(100) surface of β-ZrF4, ligand transfer F* + In(CH3)3 → CH3* + InF(CH3)2, which hands CH3 to a top Zr atom (originally bonded to 6 F), 1.54 nm² surface cell; r²SCAN+rVV10 (remark: not checked against measurements); ΔE_min of the bound states found relative to the separated reactants -1.48 eV; reaction energy from the most stable bound state found to the separated products 2.52 eV
CaF2(111), ligand transfer F* + HBr → Br* + HF, which hands Br to a top Ca atom (originally bonded to 7 F), 1.52 nm² surface cell; rev-vdW-DF2//r²SCAN+rVV10 (remark: not checked against measurements); ΔE_min of the bound states found relative to the separated reactants -0.78 eV; reaction energy from the most stable bound state found to the separated products 0.63 eV
(11-20) face of alpha-AlF3, ligand transfer F* + SiCl2(CH3)2 → Cl* + SiFCl(CH3)2, which hands Cl to a top Al atom (originally bonded to 5 F), 1.39 nm² surface cell; rev-vdW-DF2//r²SCAN+rVV10 (remark: not checked against measurements); ΔE_min of the bound states found relative to the separated reactants -1.28 eV; reaction energy from the most stable bound state found to the separated products 1.14 eV
fluorinated monoclinic HfO2(-111) surface at a F coverage of 18.3 nm⁻², ligand transfer F* + Zn(CH3)2 → CH3* + ZnF(CH3), which hands CH3 to a top Hf atom (originally bonded to 5 F and 3 O), 1.31 nm² surface cell; RPBE//r²SCAN+rVV10 (remark: not checked against measurements; the starting site has a lower form; the surface is metastable, as it has a lower form); ΔE_min of the bound states found relative to the separated reactants -0.87 eV; reaction energy from the most stable bound state found to the separated products 2.20 eV
HfF4(100), ligand transfer F* + BCl3 → Cl* + BFCl2, which hands Cl to a top Hf atom (originally bonded to 6 F; already with 1 Cl in place of as many F), 1.52 nm² cell; ωB97M-V//r²SCAN+rVV10 (remark: not checked against measurements); ΔE_min of the bound states found relative to the separated reactants -1.07 eV; reaction energy from the most stable bound state found to the separated products 0.92 eV